DFT results

| compound | space group | method | result |
|---|---|---|---|
| KRu11O44(IO3) | P1 | optB86b-vdW | calculated electronic band gap 0.41 eV |
| Ta3Al2C2 | R-3m | r2SCAN meta-GGA | density 10.51 g/cm3; formation energy ΔE_cp relative to the most competing phases 66 meV per atom; cohesive energy (E_coh) 7.13 eV/atom; electronic density of states at the Fermi level N(E_F) 0.33 per eV per atom |
| CuZn2O3 | Imm2 | r2SCAN meta-GGA | cell volume per atom 11.2 Å3/atom |
| La4Ac2CuW2O13Cl5(1 0 0) surface | P-1 | r2SCAN meta-GGA | molecular H2 adsorption energy (DFT, r2SCAN) -0.34 eV |